Compound	Symmetry	Functional	DOS near EF (about ±0.4 eV) [states/eV per atom]
HfNb2Ta2	R-3m	r²SCAN	1.302